Q: What does MACE-MPA-0+D3(BJ) (machine-learned potential) give for a Hf_Ti^{0} center in Hf1 S4 Ti1 (space group Pc, No. 7) (supercell size: 24 atoms, reference: pure elements)?
A: The formation energy is -0.87 eV.

Task: estimate the DFT-PBE result for a Hf_Al^{0} center (site 2 of 4) in Al4 C5 Hf1 Zr1 (space group R3m, No. 160) (supercell size: 33 atoms, reference: pure elements).
Answer: formation energy -0.48 eV

Q: What does DFT-PBE give for a neutral Mg-on-Au antisite in B2 MgAu (space group Pm-3m) (32-atom cell, Mg-rich)?
A: The formation energy is -0.29 eV.

Task: estimate the PBE+D3(BJ) result for a V_Mo^{0} center (site 2 of 2) in Mo3 S6 Se2 W1 (space group P-6m2, No. 187) (supercell size: 36 atoms, reference: pure elements).
Answer: formation energy 6.83 eV

Task: estimate the rev-vdW-DF2 result for a V_Mo^{0} center in Mo1 N2 W1 (space group P3m1, No. 156) (supercell size: 36 atoms, reference: pure elements) (remark: doubtful: it includes the strain energy of another functional's geometry).
Answer: formation energy 1.97 eV

Task: estimate the DFT-r2SCAN result for a V_O^{0} center in quartz-type germanium(IV) oxide (germanium-rich, 27 atoms/cell) (remark: doubtful: it includes the strain energy of another functional's geometry).
Answer: formation energy 0.59 eV

Q: What does DFT (LDA) give for a neutral P vacancy (next to 1 Al, 1 Ga and 2 In) in InGaAlP3 (space group Cm) (under +1.6% of biaxial strain in the (100) plane (on the ordered crystal's own axes), 36-atom cell, from the pure elements) (remark: doubtful: it includes the strain energy of another functional's geometry)?
A: The formation energy is 3.22 eV.

Q: What does DFT (LDA) give for a V_Si^{0} center (site 4 of 7) in C3 Ge4 Si7 (space group R3m, No. 160) (supercell size: 42 atoms, reference: pure elements) (remark: doubtful: it includes the strain energy of another functional's geometry)?
A: The formation energy is 1.19 eV.

Task: estimate the DFT-PBEsol result for a V_Hf^{0} center in hafnium zirconate (HfZrO4) (space group P-42_1m, No. 113) (supercell size: 24 atoms, reference: pure elements) (remark: doubtful).
Answer: formation energy 17.22 eV

Q: What does DFT-PBE give for a Si_C^{0} center in carborundum (SiC) (space group I4/mmm, No. 139) (Si-rich chemical potentials, 32 atoms per supercell, biaxial ε_∥ = +2% in (001)) (remark: doubtful: it includes the strain energy of another functional's geometry)?
A: The formation energy is 5.49 eV.

Task: estimate the rev-vdW-DF2 result for a Mo_W^{0} center (next to 2 Se, 4 Te and 2 W) in Mo1 Se4 Te4 W3 (space group Pm, No. 6) (supercell size: 24 atoms, reference: pure elements).
Answer: formation energy -0.47 eV

Q: What does DFT-PBEsol give for a V_O^{0} center in Ce1 Li8 O6 (space group R-3, No. 148) (supercell size: 30 atoms, reference: pure elements)?
A: The formation energy is 6.20 eV.

Q: What does PBEsol+D3(BJ) give for a V_Zn^{0} center (site 3 of 3) in Mg1 O4 Zn3 (space group Pm, No. 6) (supercell size: 32 atoms, reference: pure elements) (remark: doubtful: it includes the strain energy of another functional's geometry)?
A: The formation energy is 6.51 eV.

Q: What does rev-vdW-DF2 give for a Se_i^{0} center in Mo2 S3 Se1 (space group P3m1, No. 156) (supercell size: 24 atoms, reference: pure elements) (remark: doubtful: it includes the strain energy of another functional's geometry)?
A: The formation energy is 4.35 eV.

Q: What does DFT-PBEsol give for a Se_Sn^{0} center in silver tin diselenide (AgSnSe2) (space group R-3m, No. 166) (supercell size: 28 atoms, reference: pure elements) (remark: doubtful: it includes the strain energy of another functional's geometry)?
A: The formation energy is 1.71 eV.

Task: estimate the PBEsol+D3(BJ) result for a neutral Te vacancy in ZnTe (space group F-43m) (32-atom cell, Zn-rich) (remark: doubtful: it includes the strain energy of another functional's geometry).
Answer: formation energy 3.08 eV

Task: estimate the LAK result for a V_Y^{0} center in In3 N4 Y1 (space group Pm-3m, No. 221) (supercell size: 32 atoms, reference: pure elements) (remark: doubtful: it includes the strain energy of another functional's geometry).
Answer: formation energy 9.70 eV

Q: What does PET-OMat-S (machine-learned potential) give for a V_Si^{0} center (site 1 of 3) in silicon(IV) oxide (SiO2) (space group C2, No. 5) (silicon-rich, 24 atoms/cell)?
A: The formation energy is 15.41 eV.

Q: What does DFT-PBEsol give for a V_P^{0} center (site 2 of 2) in Ag2 O24 P6 Te1 Ti3 (space group R3, No. 146) (supercell size: 36 atoms, reference: pure elements)?
A: The formation energy is 12.51 eV.

Q: What does PBE+D3 give for a V_Al^{0} center (site 1 of 2) in Al1 Ga2 Sb3 (space group P3m1, No. 156) (supercell size: 36 atoms, reference: pure elements) (remark: doubtful: it includes the strain energy of another functional's geometry)?
A: The formation energy is 1.90 eV.

Task: estimate the AM05 result for a v_V^{0} center in A15 trivanadium silicide (silicon-rich, 32 atoms/cell) (remark: doubtful: it includes the strain energy of another functional's geometry).
Answer: formation energy 1.88 eV

Task: estimate the DFT-PBE result for a neutral Ge vacancy in β-Ge3N4 (space group P63/m) (28-atom cell, Ge-rich) (remark: doubtful: it includes the strain energy of another functional's geometry).
Answer: formation energy 8.64 eV

Q: What does MACE-MPA-0+D3(BJ) (machine-learned potential) give for a V_O^{0} center (site 2 of 2) in magnesium antimonate (MgSb2O6) (space group P4_2/mnm, No. 136) (supercell size: 36 atoms, reference: pure elements)?
A: The formation energy is 4.17 eV.

Task: estimate the MACE-MPA-0 (machine-learned potential) result for a B_i^{0} center in delta-AuSn (space group P6_3/mmc, No. 194) (gold-rich, 32 atoms/cell).
Answer: formation energy 2.39 eV